{"formula": "CoNi2Cu intermetallic", "sg": "R-3m, No. 166", "xc": "r²SCAN+rVV10", "volume [Å³/atom]": 10.7}
{"formula": "Mo5Pt4 intermetallic", "sg": "I4/mmm, No. 139", "case": "(110)-oriented surface, 5.9 Å film", "xc": "HISS", "calculated band gap [eV]": 0.00}
{"formula": "MoNi2 intermetallic", "sg": "I4/mmm, No. 139", "case": "(001)-oriented surface, 21.5 Å film", "xc": "vdW-DF3-opt1", "density of states within about 0.2 eV of the Fermi level [states/eV per atom]": 1.024}
{"formula": "HfZrGa2 intermetallic", "sg": "I41md, No. 109", "case": "(110)-oriented surface, 8.1 Å film", "xc": "r²SCAN", "density of states within about 0.2 eV of the Fermi level [states/eV per atom]": 0.768}
{"formula": "V6WSi (vanadium tungsten silicide)", "sg": "Pm-3, No. 200", "case": "molybdenum at the vanadium position (Mo_{V}), 1 in 24", "xc": "r²SCAN", "substitution energy [eV]": 0.03}
{"formula": "Bi4 Ge1 S7", "sg": "Cm, No. 8", "case": "neutral sulfur self-interstitial (S_{i}), 36-atom cell", "xc": "LDA", "calculated widest gap near the Fermi level [eV]": 0.593, "calculated gap between filled and empty levels [eV]": 0.593}
{"formula": "RuRh3 intermetallic", "sg": "P63/mmc, No. 194", "xc": "r²SCAN", "calculated band gap [eV]": 0.00}
{"formula": "K1 Na2 O3 P1 S1", "sg": "Cm, No. 8", "case": "neutral sulfur monovacancy (V_{S}), 32-atom cell, from the pure elements", "xc": "LDA", "remark": "doubtful: it includes the strain energy of another functional's geometry", "formation energy [eV]": 3.35}
{"formula": "SrAgAlGa5 intermetallic", "sg": "P4mm, No. 99", "xc": "GGA-PBEsol", "formation energy [eV/atom]": -0.26}
{"formula": "LaHfAu2Ga2", "sg": "P-6m2", "case": "(11-20) surface, 8.9 Å film", "xc": "r²SCAN", "surface energy [J/m2]": 1.47}
{"formula": "TaRuFeAl intermetallic", "sg": "F-43m, No. 216", "case": "neutral iron on the tantalum site (Fe_{Ta}), 32-atom cell", "xc": "r²SCAN", "mean outward shift of the defect site's first shell of neighbours [Å]": -0.033, "largest shift of a host atom [Å]": 0.040}
{"formula": "CsAlTe2 (cesium aluminum telluride)", "sg": "C2/c, No. 15", "case": "(001)-oriented surface, 11.9 Å film", "xc": "BLYP", "remark": "doubtful: it includes the strain energy of another functional's geometry", "surface energy [J/m2]": 0.21}